Computed values

Q: What does ωB97X-D3(BJ) give for the gas-phase abstraction Pt(CH3)2(cod) + NH2 → Pt(CH2)(CH3)(cod) + NH3 (cod: 1,5-cyclooctadiene)?
A: The activation entropy at 298 K and 1 bar relative to the separated reactants on the doublet surface is -139.4 J/(mol K) and the ΔZPE‡ (doublet, relative to separated reactants) is -1.8 kJ mol⁻¹.

Q: What does ωB97X-D3(BJ) give for the gas-phase reaction Mo(MeCp)(CO)(NO) + Si(NH2)(OSiH3)3 → MoH(NHSi(OSiH3)3)(MeCp)(CO)(NO) (second reactant: a molecular model of an amino group on oxide; surface modeled: silicon oxynitride)?
A: The entropy change from separated reactants to the transition state on the singlet potential energy surface at 298 K and 1 bar is -228.9 J/(mol K) and the ΔZPVE from the separated reactants to the singlet TS is -5.2 kJ mol⁻¹.

Task: estimate the ωB97X-D3(BJ) result for the gas-phase oxidative addition of Si2H6 to the Ir amidinate Ir(Me-amd)(CO)2 to give Ir(Me-amd)(SiH3)2(CO)2 (Me-amd: N,N'-dimethylacetamidinate).
Answer: entropy change from separated reactants to the transition state on the singlet potential energy surface at 298 K and 1 bar -180.4 J/(mol K) and ΔZPVE from the separated reactants to the singlet TS 6.2 kJ mol⁻¹

Task: estimate the ωB97X-D3(BJ) result for gas-phase ligand exchange between W(CH3)3Cl3 and Al(CH3)3 to form W(CH3)4Cl2 and Al(CH3)2Cl.
Answer: entropy change from separated reactants to the transition state on the singlet potential energy surface at 298 K and 1 bar -206.8 J/(mol K) and ΔZPVE from the separated reactants to the singlet TS 9.6 kJ mol⁻¹

Task: estimate the ωB97X-D3(BJ) result for the oxidative addition reaction IrH(CO)3 + HI → IrH2I(CO)3 in the gas phase.
Answer: entropy change from separated reactants to the transition state on the singlet potential energy surface at 298 K and 1 bar -141.3 J/(mol K) and ΔZPVE from the separated reactants to the singlet TS 3.4 kJ mol⁻¹

Q: What does ωB97X-D3(BJ) give for the gas-phase proton-transfer reaction NbF5 + PH3 → Nb(PH2)F4 + HF?
A: The entropy change from separated reactants to the transition state on the singlet potential energy surface at 298 K and 1 bar is -147.7 J/(mol K) and the ΔZPVE from the separated reactants to the singlet TS is -0.1 kJ mol⁻¹.

Task: estimate the ωB97X-D3(BJ) result for the gas-phase protolysis ScCp2Cl + HI → ScCpClI + CpH.
Answer: entropy change from separated reactants to the transition state on the singlet potential energy surface at 298 K and 1 bar -163.4 J/(mol K) and ΔZPVE from the separated reactants to the singlet TS 0.8 kJ mol⁻¹

Task: estimate the ωB97X-D3(BJ) result for the gas-phase proton-transfer reaction SiBr2(OCH3)2 + CH3OH → SiBr(OCH3)3 + HBr.
Answer: entropy change from separated reactants to the transition state on the singlet potential energy surface at 298 K and 1 bar -178.3 J/(mol K) and ΔZPVE from the separated reactants to the singlet TS 6.1 kJ mol⁻¹

Task: estimate the ωB97X-D3(BJ) (ωB97X-V for some structures) result for the gas-phase protolysis WF6 + CH3C(O)OH → W(CH3C(O)O)F5 + HF.
Answer: entropy change from separated reactants to the transition state on the singlet potential energy surface at 298 K and 1 bar -163.2 J/(mol K) and ΔZPVE from the separated reactants to the singlet TS 1.1 kJ mol⁻¹

Q: What does ωB97X-D3(BJ) give for the gas-phase protolysis RuHF4 + H2 → RuH2F3 + HF (remark: spin-contaminated)?
A: The activation entropy at 298 K and 1 bar relative to the separated reactants on the doublet surface is -105.3 J/(mol K) and the ΔZPE‡ (doublet, relative to separated reactants) is 9.1 kJ mol⁻¹.

Q: What does ωB97X-D3(BJ) give for the gas-phase reaction of InCl3 with CH3C(O)OH to form In(CH3C(O)O)Cl2 by proton transfer and HCl elimination?
A: The entropy change from separated reactants to the transition state on the singlet potential energy surface at 298 K and 1 bar is -160.3 J/(mol K) and the ΔZPVE from the separated reactants to the singlet TS is -7.9 kJ mol⁻¹.

Q: What does ωB97X-D3(BJ) give for the gas-phase elimination of N,N'-dimethylacetamidine from Rh(Me-amd)(CO)2 + PH3, forming Rh(PH2)(CO)2 (HMe-amd: N,N'-dimethylacetamidine, Me-amd: N,N'-dimethylacetamidinate)?
A: The entropy change from separated reactants to the transition state on the singlet potential energy surface at 298 K and 1 bar is -161.8 J/(mol K) and the ΔZPVE from the separated reactants to the singlet TS is 1.6 kJ mol⁻¹.

Task: estimate the ωB97X-D3(BJ) result for the gas-phase abstraction reaction of Al(CH3)3 with CF3 to give Al(CH2)(CH3)2 and CHF3.
Answer: activation entropy at 298 K and 1 bar relative to the separated reactants on the doublet surface -158.0 J/(mol K) and ΔZPE‡ (doublet, relative to separated reactants) -9.0 kJ mol⁻¹

Task: estimate the ωB97X-D3(BJ) result for the oxidative addition reaction RuCl2(CO)2 + CH3OH → RuH(CH3O)Cl2(CO)2 in the gas phase.
Answer: entropy change from separated reactants to the transition state on the singlet potential energy surface at 298 K and 1 bar -169.7 J/(mol K) and ΔZPVE from the separated reactants to the singlet TS -6.5 kJ mol⁻¹

Task: estimate the ωB97X-D3(BJ) result for the gas-phase proton-transfer reaction RhF6 + CH3OH → Rh(CH3O)F5 + HF (remark: spin-contaminated).
Answer: activation entropy at 298 K and 1 bar relative to the separated reactants on the doublet surface -109.9 J/(mol K) and ΔZPE‡ (doublet, relative to separated reactants) -11.0 kJ mol⁻¹

Task: estimate the ωB97X-D3(BJ) result for the gas-phase protolysis Pt(acac)2 + CH3CH(CH3)OH → Pt(CH3CH(CH3)O)(acac) + Hacac (Hacac: acetylacetone (enol), acac: acetylacetonate).
Answer: entropy change from separated reactants to the transition state on the singlet potential energy surface at 298 K and 1 bar -171.9 J/(mol K) and ΔZPVE from the separated reactants to the singlet TS -7.3 kJ mol⁻¹